Calculated properties

Within r2SCAN, CsNdP4O12 (cesium neodymium tetraphosphate) (P21) is found to have a highest phonon frequency of 1350 cm-1, a highest longitudinal phonon frequency at gamma of 1350 cm-1, a mean phonon frequency of 499 cm-1, a Debye temperature of the mean phonon frequency of 957 K, a widest phonon gap of 91 cm-1 and a zero point energy of 92.8 meV/atom.
SnPdS (Pca21) was studied in r2SCAN (remark: may be too low, without LO-TO splitting), where its highest phonon frequency equals 321 cm-1.
Within r2SCAN, Co3Ga2Ge (Cmmm) is found to have a highest phonon frequency of 279 cm-1, a mean phonon frequency of 181 cm-1, a Debye temperature of the mean phonon frequency of 347 K, a widest phonon gap of 0 cm-1, a zero point energy of 33.6 meV/atom and an isochoric specific heat at 298 K of 0.360 J/(g K).
Within r2SCAN, hexagonal perovskite Ir2MgBa3O9 (remark: may be too low, without LO-TO splitting) is found to have a highest phonon frequency of 745 cm-1.
Within r2SCAN, Nb3AsP6O24 (R3) is found to have a highest phonon frequency of 1248 cm-1, a mean phonon frequency of 492 cm-1, a Debye temperature of the mean phonon frequency of 944 K, a widest phonon gap of 244 cm-1, a zero point energy of 91.5 meV/atom and an isochoric specific heat at 298 K of 0.596 J/(g K).
CuGeO3 (R-3) was studied in r2SCAN, where its highest phonon frequency equals 874 cm-1, its highest longitudinal phonon frequency at gamma equals 872 cm-1, its mean phonon frequency equals 392 cm-1, its Debye temperature of the mean phonon frequency equals 753 K, its widest phonon gap equals 107 cm-1 and its zero point energy equals 73.0 meV/atom.
Within r²SCAN+rVV10, BaCa2SbP (P4mm) is found to have a highest phonon frequency of 351 cm-1, a highest longitudinal phonon frequency at gamma of 351 cm-1, a mean phonon frequency of 146 cm-1, a Debye temperature of the mean phonon frequency of 280 K, a widest phonon gap of 0 cm-1 and a zero point energy of 27.2 meV/atom.
Within r2SCAN, Sn2Ca6NF (Fm-3m) is found to have a highest phonon frequency of 463 cm-1, a highest longitudinal phonon frequency at gamma of 452 cm-1, a mean phonon frequency of 185 cm-1, a Debye temperature of the mean phonon frequency of 354 K, a widest phonon gap of 95 cm-1 and a zero point energy of 34.4 meV/atom.
Within r2SCAN, isokite (CaMgPO4F) is found to have a highest phonon frequency of 1117 cm-1, a highest longitudinal phonon frequency at gamma of 1117 cm-1, a mean phonon frequency of 445 cm-1, a Debye temperature of the mean phonon frequency of 853 K, a widest phonon gap of 255 cm-1 and a zero point energy of 82.7 meV/atom.
In(TeO3)F (P21/c) was studied in r²SCAN+rVV10, where its highest phonon frequency equals 734 cm-1, its highest longitudinal phonon frequency at gamma equals 734 cm-1, its mean phonon frequency equals 322 cm-1, its Debye temperature of the mean phonon frequency equals 618 K, its widest phonon gap equals 43 cm-1 and its zero point energy equals 59.9 meV/atom.
Within r2SCAN, CuY2B4O10 (P21/c) is found to have a highest phonon frequency of 1283 cm-1, a highest longitudinal phonon frequency at gamma of 1268 cm-1, a mean phonon frequency of 551 cm-1, a Debye temperature of the mean phonon frequency of 1057 K, a widest phonon gap of 0 cm-1 and a zero point energy of 102.5 meV/atom.
ZnSiP (Cm) was studied in r²SCAN+rVV10 (remark: may be too low, without LO-TO splitting), where its highest phonon frequency equals 491 cm-1.